When the transition state of the gas-phase ligand exchange Co(CH2CHCH2)(CO)3 + SiCl4 → CoCl(CO)3 + SiCl3CH2CHCH2 (triplet path, step 1 of 2) is calculated with ωB97X-D3(BJ), the distance between the Si and C atoms that become bonded in the reaction is 2.62 Å and the Si-C Mayer bond order (bond formed by the reaction) is 0.33.

When the second transition state in the aqueous cleavage of the Si-C bond of Si(OH)2F-CH3 (a cluster model of a low-k organosilicate) by OH⁻ with N(CH3)4⁺ (3 further explicit waters, etchant at 1 mol/L, its parts already together, associative path; at this point: Si-C breaks and H transfer) is calculated with B3LYP-D4/C-PCM, the interatomic distance r(Si-C) for the bond to the departing group is 2.564 Å and the imaginary frequency (absolute value) is 1124 cm-1.

When the first transition state in the aqueous cleavage of the Si-C bond of Si(OH)3-CH3 (a cluster model of a low-k organosilicate) by F⁻ (no further explicit waters, etchant at 1 mol/L, associative path; at this point: Si-F forms) is calculated with B3LYP-D4/C-PCM, the interatomic distance r(Si-C) for the bond to the departing group is 1.860 Å, the imaginary frequency (absolute value) is 181 cm-1, the length of the forming Si–F bond is 2.290 Å and the ∠(incoming group···central atom–leaving group) is 84 deg.

We ran B3LYP-D4/C-PCM on the aqueous first transition state of Si-C bond cleavage by anionic NH$_{2}$O⁻ in Si(OSiH$_{3}$)(OH)$_{2}$-CH$_{3}$, an OSG low-k cluster model (3 further explicit waters, etchant at 1 mol/L, associative path; at this point: Si-O forms) and found that its interatomic distance r(Si-C) for the bond to the departing group is 1.864 Å, its imaginary frequency (absolute value) is 108 cm-1, its length of the forming Si–O bond is 2.286 Å and its ∠(incoming group···central atom–leaving group) is 82 deg.

We ran B3LYP-D4/C-PCM on the third transition state in the aqueous cleavage of the Si-C bond of SiF3-CH2SiH3 (a cluster model of SiC or SiCO) by NH2O⁻ (3 further explicit waters, etchant at 1 mol/L, associative path; at this point: 3 H transfers) and found that its interatomic distance r(Si-C) for the bond to the departing group is 1.933 Å and its imaginary frequency (absolute value) is 893 cm-1.

We ran ωB97X-D3(BJ) on the gas-phase ligand exchange W(CH3)6 + SiH3N(CH3)2 → W(N(CH3)2)(CH3)5 + SiH3CH3 and found that its Si-C bond length in the second product (bond formed by the reaction) is 1.87 Å, its MBO of the newly formed Si–C bond in product 2 is 1.10 and its charge on the silicon centre in the second product by Hirshfeld partitioning is 0.31 e.

When the second transition state in the aqueous cleavage of the Si-C bond of Si(OH)2F-CH2SiH3 (a cluster model of SiC or SiCO) by F⁻ with NH4⁺ (3 further explicit waters, etchant at 1 mol/L, its parts already together, associative path; at this point: Si-C breaks and H transfer) is calculated with B3LYP-D4/C-PCM, the interatomic distance r(Si-C) for the bond to the departing group is 2.766 Å and the imaginary frequency (absolute value) is 433 cm-1.

We ran ωB97X-D3(BJ) on the product complex of the gas-phase ligand exchange In(CH3)3 + SiF4 → In(CH3)2F + SiF3CH3 (singlet) and found that its distance between the Si and C atoms that become bonded in the reaction is 1.85 Å and its Si-C Mayer bond order (bond formed by the reaction) is 1.15.

When the intermediate in the aqueous cleavage of the Si-C bond of SiF3-CH2SiH3 (a cluster model of SiC or SiCO) by H3PO4 (3 further explicit waters, etchant at 1 mol/L, associative path; at this point: adduct) is calculated with B3LYP-D4/C-PCM, the interatomic distance r(Si-C) for the bond to the departing group is 1.899 Å.

When the first transition state in the aqueous cleavage of the Si-C bond of Si(OSiH3)2(OH)-CH3 (a cluster model of a low-k organosilicate) by HF with H3O⁺ (3 further explicit waters, etchant at 1 mol/L, its parts already together, associative path; at this point: Si-F forms and 3 H transfers) is calculated with B3LYP-D4/C-PCM, the interatomic distance r(Si-C) for the bond to the departing group is 1.837 Å, the imaginary frequency (absolute value) is 253 cm-1, the length of the forming Si–F bond is 2.283 Å and the ∠(incoming group···central atom–leaving group) is 85 deg.

We ran ωB97X-D3(BJ) on the transition state of the gas-phase ligand exchange Si(CH3)3(N(CH3)2) + SiCl(CH3)3 → SiCl(CH3)2(N(CH3)2) + Si(CH3)4 (singlet path, step 2 of 2) and found that its Si–C separation for the bond that undergoes scission in the reaction is 2.38 Å, its MBO of the Si–C bond that breaks in the reaction is 0.43, its Si–Cl separation for the bond that undergoes scission in the reaction is 3.68 Å, its MBO of the Si–Cl bond that breaks in the reaction is 0.04, its distance between the Si and Cl atoms that become bonded in the reaction is 2.86 Å and its Si-Cl Mayer bond order (bond formed by the reaction) is 0.35.

We ran B3LYP-D4/C-PCM on the second transition state in the aqueous oxidation of the Si-C bond of Si(OSiH3)(OH)2-CH3 (a cluster model of a low-k organosilicate) by peracetic acid (3 further explicit waters, etchant at 1 mol/L, multistep oxidation; at this point: C-O forms, Si-C breaks, O-O breaks and 3 H transfers) and found that its interatomic distance r(Si-C) for the bond to the departing group is 2.037 Å and its imaginary frequency (absolute value) is 520 cm-1.

When the gas-phase protolytic ligand exchange SiH(CH$_{3}$)$_{2}$(N(CH$_{3}$)$_{2}$) + H$_{2}$ → SiH$_{2}$(CH$_{3}$)(N(CH$_{3}$)$_{2}$) + CH$_{4}$ is calculated with ωB97X-D3(BJ), the length of the first reactant's silicon–carbon bond undergoing reaction is 1.87 Å, the MBO of the reacting Si–C bond in reactant 1 is 1.12, the Hirshfeld partial charge on the Si atom of the first reactant is 0.39 e, the reacting H–H bond distance in reactant 2 is 0.76 Å and the MBO(H–H) for the reacting bond in the second reactant is 1.00.

We ran ωB97X-D3(BJ) on the transition state of the gas-phase ligand exchange Ru(CH2CHCH2)2(cod) + SiH3N(CH3)2 → Ru(CH2CHCH2)(N(CH3)2)(cod) + SiH3CH2CHCH2 (singlet path; cod: 1,5-cyclooctadiene) and found that its length of the forming Si–C bond is 2.07 Å and its Mayer's bond order for the nascent silicon-carbon bond is 0.71.

We ran ωB97X-D3(BJ) on the reactant complex of the gas-phase protolysis SiH(CH3)(OH)2 + H2O → SiH(OH)3 + CH4 (singlet) and found that its Si–C separation for the bond that undergoes scission in the reaction is 1.85 Å, its MBO of the Si–C bond that breaks in the reaction is 1.14, its H–O separation for the bond that undergoes scission in the reaction is 0.97 Å, its MBO of the H–O bond that breaks in the reaction is 0.97, its distance between the Si and O atoms that become bonded in the reaction is 3.24 Å and its Si-O Mayer bond order (bond formed by the reaction) is 0.04.

When the second transition state in the aqueous cleavage of the Si-C bond of SiF3-CH2Si(OH)3 (a cluster model of SiC or SiCO) by HF (3 further explicit waters, etchant at 1 mol/L, associative path; at this point: Si-O forms, Si-C breaks and H transfer) is calculated with B3LYP-D4/C-PCM, the interatomic distance r(Si-C) for the bond to the departing group is 1.993 Å, the imaginary frequency (absolute value) is 1190 cm-1, the length of the forming Si–O bond is 2.993 Å and the ∠(incoming group···central atom–leaving group) is 60 deg.